AbA/BaB/AbA/BaB-stacked 4-layer MoS$_{2}$, sites lettered from the bottom, anions in capitals / r2SCAN+rVV10 (remark: not checked against measurements) / contribution of layer 1 from the bottom to the conduction band minimum 14 % / contribution of layer 2 from the bottom to the conduction band minimum 36 % / contribution of layer 3 from the bottom to the conduction band minimum 36 % / contribution of layer 4 from the bottom to the conduction band minimum 14 %
4-layer stack of InSe in AbbA CaaC AccA CbbC stacking, sites lettered from the bottom, anions in capitals / r2SCAN+rVV10 (remark: not checked against measurements) / contribution of layer 1 from the bottom to the conduction band minimum 20 % / contribution of layer 2 from the bottom to the conduction band minimum 30 % / contribution of layer 3 from the bottom to the conduction band minimum 30 % / contribution of layer 4 from the bottom to the conduction band minimum 20 %